## antimony solute at the Σ5 (210)[001] coincidence-site-lattice symmetric tilt boundary in bcc molybdenum, solute concentration at the boundary of 1 atom/0.89 nm²
RPBE results
remark: only its sign in r2SCAN was checked against measurements
solute-induced change in the work of separation per solute atom in the Rice-Wang model, lowest-energy site on either fracture surface (negative = embrittling): -2.70 eV

## hcp Ru Σ13 (31-40)[0001] symmetric tilt grain boundary containing Cl, solute concentration at the boundary of 1 atom/0.83 nm²
RPBE results
remark: only its sign in r2SCAN was checked against measurements; the host has moments that may be an artifact
change in ideal work of separation per segregant atom, Rice-Wang thermodynamic model, segregant remaining at its as-fractured site (negative if embrittling): -3.37 eV

## Ru_Si at the CoSi2(111) (Si-terminated)/TaN(0001) (WC-type, N-terminated) coincidence interface, interfacial solute density of one atom per 0.86 nm², 7:12 surface cells in coincidence at 10.9°, TaN side strained by -2.2% and -2.2%
r2SCAN meta-GGA results
remark: this method missed its lab check; an idealized interface, with no sites tried inside the TaN; a lower structure may exist; the clean interface may be only metastable; the conductor would break within itself first; the fracture surfaces are metastable
solute-induced change in the work of separation per solute atom in the Rice-Wang model, solute on the CoSi2 side after fracture (negative = embrittling): -0.20 eV
W_sep(segregated) − W_sep(clean) per unit area, solute on the CoSi2 fracture surface: -0.04 J/m^2

## Ru substituting for Sc at the coincidence interface of Al3Sc(111) with Ta-terminated WC-type TaN(0001), one solute atom per 0.87 nm², matched at 1:4 surface cells, rotated by 0°, TaN strained by -1.6% and -1.6%
DFT (PBEsol) results
remark: the same calculation in r2SCAN missed its lab check; an idealized interface, with no sites tried inside the TaN; the conductor would break within itself first
solute-induced change in the work of separation per solute atom in the Rice-Wang model, solute on the TaN side after fracture (negative = embrittling): 1.99 eV

## V segregant at the Ti-terminated Ru(0001)/TiN(111) coincidence interface, interfacial solute density of one atom per 1.01 nm², 16:13 surface cells in coincidence at 13.9°, TiN side strained by 0.3% and 0.3%
DFT (PBEsol) results
remark: the same calculation in r2SCAN missed its lab check; an idealized interface, with no sites tried inside the TiN; the conductor would break within itself first
solute-induced change in the work of separation per solute atom in the Rice-Wang model, solute on the TiN side after fracture (negative = embrittling): 2.10 eV

## Zn at the coincidence interface of Rh(111) with TiN(001), one solute atom per 1.00 nm², matched at 16:11 surface cells, rotated by 4.3°, TiN strained by 2.4% and -0.8%
RPBE results
remark: the same calculation in r2SCAN missed its lab check; an idealized interface, with no sites tried inside the TiN
solute-induced change in the work of separation per solute atom in the Rice-Wang model, solute on the TiN side after fracture (negative = embrittling): 1.41 eV

## Sn segregated at the Σ9 (114)[1-10] symmetric tilt grain boundary in fcc Rh, solute concentration at the boundary of 1 atom/1.23 nm²
r2SCAN meta-GGA results
remark: only its sign was checked against measurements; the host has moments that may be an artifact; the fracture surfaces are metastable
solute-induced change in the work of separation per solute atom in the Rice-Wang model, lowest-energy site on either fracture surface (negative = embrittling): -1.19 eV
ΔW_sep per unit area with the solute on its preferred fracture surface, at the most stable site: -0.16 J/m^2

## Si at the Σ11 (332)[1-10] symmetric tilt grain boundary in bcc W, one solute atom per 0.94 nm²
r2SCAN meta-GGA results
remark: only its sign was checked against measurements
change in ideal work of separation per segregant atom, Rice-Wang thermodynamic model, segregant remaining at its as-fractured site (negative if embrittling): -0.94 eV
change in work of separation per unit area (solute left in its as-cleaved position): -0.16 J/m^2

## Mn at the Ru(0001)/N-terminated WC-type TaN(0001) coincidence interface, interfacial solute density of one atom per 1.01 nm², 16:13 surface cells in coincidence at 13.9°, TaN side strained by 2.2% and 2.2%
DFT (PBEsol) results
remark: the same calculation in r2SCAN missed its lab check; an idealized interface, with no sites tried inside the TaN; the fracture surfaces are metastable
solute-induced change in the work of separation per solute atom in the Rice-Wang model, solute on the TaN side after fracture (negative = embrittling): -0.31 eV

## Ta substituting for Al at the Σ11 (113)[1-10] symmetric tilt grain boundary in L12 Al3Sc, one solute atom per 1.11 nm²
r2SCAN meta-GGA results
remark: not checked against measurements
solute-induced change in the work of separation per solute atom in the Rice-Wang model, lowest-energy site on either fracture surface (negative = embrittling): 0.25 eV
ΔW_sep per unit area with the solute on its preferred fracture surface, at the most stable site: 0.04 J/m^2
free-surface segregation energy ΔE_seg^FS in Al3Sc, relative to the solute on a substitutional bulk site, for the most stable site on either fracture surface (negative = segregation favored): -0.11 eV

## Mn occupying a Ru site at the coincidence-site-lattice Σ7 (321)[-111] symmetric tilt boundary in CsCl-type RuAl, solute concentration at the boundary of 1 atom/1.00 nm²
RPBE results
remark: not checked against measurements
solute-induced change in the work of separation per solute atom in the Rice-Wang model, lowest-energy site on either fracture surface (negative = embrittling): -0.46 eV

## Ru_Ni at the (111) twin boundary of MnP-type NiSi, solute concentration at the boundary of 1 atom/1.14 nm²
RPBE results
remark: not checked against measurements; the cut leaves faces that lie above the crystal's plain ones
solute-induced change in the work of separation per solute atom in the Rice-Wang model, lowest-energy site on either fracture surface (negative = embrittling): 0.19 eV